Simulation summary

compound, system, method, remark, transition level above valence band of amorphous In2O3 (0/-1) [eV], transition level below conduction band of amorphous In2O3 (0/-1) [eV], transition level above valence band of amorphous HfO2 (0/-1) [eV], transition level below conduction band of amorphous HfO2 (0/-1) [eV]
interstitial oxygen near the interface between amorphous HfO2 and the underlying amorphous In2O3, "3.0 Å from interface 2 in a-HfO2, coordinated by 3 Hf and 1 O in the 0 charge state and by 3 Hf in the -2 charge state", HSE06, one site in one model; one charge is only metastable; this method missed its lab check, 2.21, -0.17, 2.23, 3.33